{"formula": "tetragonal SnO₂", "sg": "#137", "xc": "r2SCANh", "theoretical bandgap [eV]": 2.28, "measured": "SnO2 (rutile, P42/mnm): band gap 3.59 eV"}
{"formula": "MnNiAs2O6", "sg": "C2/c", "xc": "PBE+U", "lattice constant a [angstrom]": 9.659, "b lattice parameter [angstrom]": 5.642, "unit-cell edge length c [angstrom]": 9.358, "lattice parameter β (conventional cell) [°]": 107.2}
{"formula": "rhombohedral PbSnP₂", "sg": "#160", "xc": "DFT (LDA)", "CBM effective mass [m_0]": 0.37}
{"formula": "HgZnS2", "sg": "Cm", "case": "+3% uniaxial strain along [010]", "xc": "DFT (r2SCAN)", "maximum first-shell Hg–neighbour separation r_max [angstrom]": 2.570, "⟨ε⊥⟩ [%]": -1.001}
{"formula": "orthorhombic HfNbTi₂O₈", "sg": "#65", "xc": "optB88-vdW", "remark": "doubtful: it includes the strain energy of another functional's geometry", "formation energy per atom [eV per atom]": -3.44}
{"formula": "tetragonal Zn₃P₂", "case": "+1.6% (001) biaxial strain, out-of-plane dimension fixed", "xc": "DFT-PBE", "theoretical bandgap [eV]": 0.28, "measured": "unstrained Zn3P2 (tetragonal, P42/nmc): band gap 1.5 eV (direct)"}
{"formula": "orthorhombic WSnS₂Te₂", "sg": "#44", "case": "-1% biaxial strain parallel to (100)", "xc": "DFT-PBEsol", "lattice constant a [angstrom]": 7.045, "b lattice parameter [angstrom]": 8.215, "unit-cell edge length c [angstrom]": 11.26, "density [g/cm³]": 6.339, "avg. NN distance rNN [angstrom]": 2.551, "smallest first-neighbour distance of tin [angstrom]": 2.617}
{"formula": "TaMnNiAl", "sg": "F-43m", "case": "on the lattice of TaMnIrAl", "xc": "WC", "average DOS within approximately ±0.2 eV of the Fermi level [states/eV per atom]": 0.797, "mean Fermi speed [10⁵ m/s]": 2.832, "largest atomic spin magnetic moment [Bohr magnetons]": 0.000}
{"formula": "Ga4Te2SeS", "sg": "Pm", "xc": "MACE-MPA-0 (machine-learned potential)", "mean atomic volume [Å3/atom]": 28.9}
{"formula": "monoclinic ordered Ge₂AsBr₀.₅I₀.₅", "sg": "#8", "xc": "DFT-PBE", "formation energy per atom [eV per atom]": -0.07}
{"formula": "cubic TaCo₂", "sg": "#227", "xc": "DFT (r2SCAN)", "net spin moment [μB/atom]": 1.04}
{"formula": "willemite-II Si₃N₄", "xc": "GFN1-xTB (tight binding)", "CBM effective mass [m_0]": 0.76, "measured": "Si3N4 (amorphous): electron mass 0.5 m_e (film, approximate value)"}
{"formula": "monoclinic Ni₂Bi₃Sb", "sg": "#4", "xc": "DFT-PBE", "mean atomic volume [Å3/atom]": 23.0}
{"formula": "Sc2Ge2Te5", "sg": "P-3m1", "xc": "HSE03", "theoretical smallest valence-to-conduction band gap at the same k-point [eV]": 0.962}
{"formula": "orthorhombic HoCo₂Ga₂", "sg": "#70", "xc": "DFT-PBE", "lattice constant a [angstrom]": 5.093, "b lattice parameter [angstrom]": 10.00, "unit-cell edge length c [angstrom]": 13.05}
{"formula": "tetragonal BaSr₂Nb₃O₉", "sg": "#123", "xc": "DFT-PBE", "theoretical bandgap [eV]": 0.00}